[GGA-PBEsol] iron aluminum silicide Fe₃Al₂Si (P-3m1): lattice constant a = 3.955 Å, lattice constant c = 4.858 Å, density = 6.297 g/cm³, mean distance to the nearest neighbour = 2.407 Å
[r²SCAN] Pd-Co-Pt-Ni compound Pd₃CoPtNi₅ (Pm): volume = 12.6 Å³/atom
[r²SCAN] Rb2AgTlF6 (C2/m), +2% uniaxial strain along [100]: electron effective mass = 0.54 m_e
[GGA-PBEsol] BaCo3Cu2 (P6/mmm): density of states within about 0.2 eV of the Fermi level = 0.960 states/eV per atom, spin polarisation near the Fermi level = -73.25 %, shear modulus (Hill average) = 43.49 GPa, Young's modulus (Hill average) = 115.6 GPa, elastic constant C11 = 160.8 GPa, elastic constant C12 = 97.72 GPa